Computed values

LiYS2 (space group R-3m) was studied in DFT-LDA, where its theoretical energy band gap equals 1.80 eV.

Ir4NbV3 (space group I4/mmm) was studied in optPBE-vdW, where its volume equals 14.6 Å³/atom.

Nb2Pd3 (space group Immm) ([010] axis strained uniaxially by +1.5%) was studied in OFR2, where its density of states N(E) averaged over approximately EF ± 0.2 eV equals 0.732 states/eV per atom.

MgSbSe2I (space group C2/m) ([100] axis strained uniaxially by +1.6%) was studied in r2SCAN meta-GGA, where its total energy per atom referenced to zero strain equals 0.863 meV atom⁻¹ and its uniaxial tensile stress (negative in compression) equals 0.596 GPa.

TiSiC2 (space group R3m) ([0001] axis strained uniaxially by +1%) was studied in SOGGA, where its total energy per atom referenced to zero strain equals 1.144 meV atom⁻¹ and its uniaxial tensile stress (negative in compression) equals 3.260 GPa.

BaRh2Zn (space group C2/m) was studied in r2SCAN meta-GGA, where its volume equals 23.5 Å³/atom.

SnSi9 (space group I-4) was studied in DFT (PBEsol), where its C13 equals 58.32 GPa, its C33 equals 143.5 GPa, its C44 equals 67.74 GPa, its ν (Hill average) equals 0.234, its hardness (Vickers, empirical estimate) equals 8.459 GPa and its speed of sound (longitudinal, polycrystalline) equals 7.443 km/s.

Ti2InC (space group P6_3/mmc) ([0001] axis strained uniaxially by -2.25%) was studied in DFT (PBEsol) (remark: without LO-TO splitting), where its ω_max(Γ) equals 652 1/cm.

Within MACE-MPA-0 (machine-learned potential), CoSiN2 (space group P63/mmc) (on the lattice of CoCN2) is found to have a minimum optical phonon frequency ω_min at the Γ point (imaginary modes negative) of -135.6 1/cm.

Zr2SSeTe2 (space group Imm2) was studied in r2SCAN meta-GGA, where its minimum optical phonon frequency ω_min at the Γ point (imaginary modes negative) equals 17.82 1/cm.

PbSi5C6 (space group C222) was studied in DFT-LDA, where its hole eff. mass (directional harmonic avg.) equals 0.511 m₀.

Within HISS, Ga2Al2Sb3As (space group Pmm2) is found to have a theoretical direct band gap of 1.423 eV.